An oxygen vacancy defect (Vac_O) in HfZrO₄ (Pc, #7) (2Hf+2Zr-coordinated O site (mean 2.19 Å), net spin polarization 1 μB in the +1 charge state and 0 μB in the 0 charge state, +1 state taken in its metastable configuration) was studied in r2SCAN (remark: the host also self-traps holes; such values missed their lab check), where its photoluminescence linewidth at 0 K for recombination of a valence-band hole with the defect in charge state 0 equals 0.47 eV.
An iridium substitutional on silicon (Ir_Si) in β-Si₃N₄ (spin magnetic moments of 2 and 1 μB in charge states -1 and -2, respectively) was studied in DD-r2SCAN (remark: the spin is unsure; such values missed their lab check), where its FWHM at 0 K of the luminescence from electron capture by a centre of charge -1 equals 0.40 eV and its photoluminescence linewidth at 0 K for recombination of a valence-band hole with the defect in charge state -2 equals 0.47 eV.
An oxygen divacancy (Vac_O–Vac_O) in bixbyite In₂O₃ (spin-polarized, total moment 1 μB at charge state +3 and 0 μB at charge state +2, not the lowest-energy structure but a metastable one at charge state +3) was studied in HSE06 (remark: one charge is never the lowest (negative U); the pair isn't bound at some charges; the host also self-traps holes; such values missed their lab check), where its photoluminescence linewidth at 0 K for recombination of a valence-band hole with the defect in charge state +2 equals 0.38 eV.
A germanium vacancy defect (Vac_Ge) in zinc-blende SiGe (F4̄3m, #216) (ordered alloy, total magnetic moment 1 μB for q = -1 and 2 μB for q = -2) was studied in DD-r2SCAN (remark: the same atoms are lower as another defect; the spin is unsure; such values missed their lab check), where its FWHM at 0 K of the luminescence from electron capture by a centre of charge -1 equals 0.10 eV and its photoluminescence linewidth at 0 K for recombination of a valence-band hole with the defect in charge state -2 equals 0.09 eV.
Within HISS, the hydrogen-vacancy pair (Hᵢ–Vac_Ge) in Ge (spin magnetic moments of 0 and 1 μB in charge states -1 and -2, respectively) (remark: the spin is unsure; such values missed their lab check) is found to have a FWHM at 0 K of the luminescence from electron capture by a centre of charge -1 of 0.09 eV and a photoluminescence linewidth at 0 K for recombination of a valence-band hole with the defect in charge state -2 of 0.05 eV.
Mn on Ga's site next to a vacancy of Ga in wurtzite GaN (P63mc) (net spin 1 μB at charge +2 and 2 μB at charge +1) was studied in HISS (remark: the spin is unsure; may be a broken-symmetry spin state; such values missed their lab check), where its FWHM at 0 K of the luminescence from electron capture by a centre of charge +2 equals 0.43 eV.
S on Si's site next to interstitial H in diamond cubic Si (Fd-3m) (net spin 0 μB at charge +1 and 1 μB at charge 0) was studied in HSE06 (remark: depends on the cell's size; such values missed their lab check), where its photoluminescence linewidth at 0 K for recombination of a valence-band hole with the defect in charge state 0 equals 0.07 eV.
The ruthenium interstitial (Ruᵢ) in alpha-Al₂O₃ (spin-polarized, total moment 1 μB at charge state +3 and 0 μB at charge state +2, not the lowest-energy structure but a metastable one at charge state +2) was studied in DD-r2SCAN (remark: such values missed their lab check), where its FWHM at 0 K of the luminescence from electron capture by a centre of charge +3 equals 0.76 eV and its photoluminescence linewidth at 0 K for recombination of a valence-band hole with the defect in charge state +2 equals 0.74 eV.